*HCOOH + *F → *HCOO + *HF on Mo(110) / r²SCAN+rVV10//rev-vdW-DF2 (remark: not checked against measurements) / reaction energy (each species adsorbed separately) 0.64 eV
vacancy-compensated Ga-doped Pca2₁ ZrO2, Ga on 6.25% of cation sites and vacancies on 1.56% of O sites, (111) film at +3% biaxial strain, one quasi-random Zr30Ga2O63 cell, single domain, axis 1 the long one and 3 along the polarization as counted from fluorite / r²SCAN+rVV10 (remark: the polar phase is strongly distorted) / clamped-ion piezoelectric constant e33 0.45 C/m² / internal-strain part of the piezoelectric constant e33 -1.68 C/m² / clamped-ion elastic constant C33 417 GPa
aqueous conversion of [MoO3(H3SiO4)2(H2O)]²⁻ (octahedral, singlet, ligand bound by 2 O, protonated at O ×6) to [MoO3(H3SiO4)2]²⁻ (trigonal bipyramidal, singlet, ligand bound by 2 O, protonated at O ×6), balanced by liquid water; ligand, in any protonation state: silicate / ωB97M-V/SMD//B3LYP-D4 with 12 explicit outer waters and a learned potential's vibrations (remark: not checked against measurements; unsure by about 10 kJ/mol) / standard Gibbs energy change at 25 °C 29.0 kJ/mol
CH3CH2OH* on Ru(0001) with C5H5 preadsorbed at 1.9 nm⁻², 1.59 nm² cell / rev-vdW-DF2 / net Bader charge on the adsorbate -0.04 e / work function change on adsorption -0.25 eV / highest harmonic wavenumber of the adsorbate 3279 cm-1
the reaction C2H5* → C2H4* + H* on Al-terminated RuAl(100) precovered with 9.3 Al per nm², 1.07 nm² cell / harmonic transition-state theory on rev-vdW-DF2 (remark: this method missed its lab check on clean surfaces' barriers) / log10 of the forward rate constant in s⁻¹ (200 °C) -2.7 / log10 of the forward rate constant in s⁻¹ (300 °C) -0.2 / log10 of the forward rate constant in s⁻¹ (400 °C) 1.7 / log10 of the backward rate constant in s⁻¹ (300 °C, per site at unit coverages) 3.3
amorphous Si2N2O surface with 1.7 NH2/nm², 3.4 OH/nm² and 3.4 NH/nm², etch step (*NH)(*O)SiF2 + H2O(g) → (*NH)SiF2(OH) + *OH (H2O breaking the Si-O back bond; once the site has reacted with 1 HF), at the Si that starts bonded to F at 1.58, F at 1.60, O at 1.62 and N at 1.68 Å, whose 1.62 Å bond breaks, 1.18 nm² cell / RPBE//r²SCAN+rVV10 (remark: not checked against measurements; one patch of a glass that a learned potential made; one site of one small amorphous model; the surface is metastable, as it has a lower form) / adsorption energy before reaction (negative if bound) -0.19 eV / reaction energy (from the separated reactants to the product, at the best site found) -0.46 eV
H-covered Si(111) with one adatom bound to each topmost Si, etch step (*Si)SiBr3 + HCl(g) → *SiH + SiBr3Cl(g) (HCl breaking the last Si-Si back bond), 1.15 nm² cell / rev-vdW-DF2//r²SCAN+rVV10 (remark: r2SCAN+rVV10 missed its lab check on barriers) / activation barrier (from the adsorbed state) 2.04 eV / transition-state energy (relative to the separated reactants) 1.82 eV / reverse barrier (from the adsorbed products) 2.34 eV / overall barrier (largest rise from any state to a later one, desorption included) 2.04 eV
amorphous In-Ga-Zn oxide (In:Ga:Zn = 3:1:1), O atom (neighbours Zn at 1.99 Å (which has 3 O), In at 2.07 Å (6 O), In at 2.19 Å (6 O), In at 2.47 Å (7 O); 2.87 Å from the defect) at interstitial H (charge -1; as H on metal; nearest metals Zn at 1.6 Å, Zn at 1.7 Å, In at 2.6 Å, In at 2.7 Å and In at 3.5 Å) / HSE06 on r²SCAN geometries (remark: such values missed their lab check; a learned potential made the glass; usually not the lowest form at this charge; includes a lasting rearrangement of the glass; the sign means little, as η is near 1) / quadrupole coupling C_Q of ¹⁷O -3.09 MHz / field-gradient asymmetry η 0.84
ZrO2:Sc,F (Pbcn, Sc cation fraction 6.25%, F anion fraction 3.12%), stress-free, one quasi-random Zr30Sc2O62F2 cell / r²SCAN (remark: not checked against measurements) / computed band gap (counting any defect levels) 4.95 eV
zinc-blende GeSi, C interstitial defect (C_{i}), an ordered alloy, net spin 1 μB at charge +1 and 0 μB at charge 0 / r²SCAN (remark: such barriers missed their lab check, and real ones can be far lower) / classical capture barrier from the configuration-coordinate curves (electron capture at charge +1) 0.92 eV / Marcus capture barrier (electron capture at charge +1) 0.95 eV / Marcus capture barrier (hole capture at charge 0) 0.00 eV
clean monoclinic ZrO2(-111) surface, reaction Zr* + TiCl4(g) → [1 Ti in Zr's place]* + ZrCl4(g) at a top Zr atom (originally bonded to 6 O), 1.33 nm² cell / r²SCAN+rVV10 (remark: not checked against measurements) / reaction energy of the conversion 0.70 eV
F on O's site in amorphous Ga-Zn oxide (Ga:Zn = 2:1), charge +1, as a fluoride ion, with F bonded to Ga at 1.84 Å, Ga at 2.02 Å / r²SCAN (remark: a learned potential made the glass) / highest harmonic wavenumber of the defect's atoms, with the host held 495 cm-1 / Bader charge of that F -0.79 e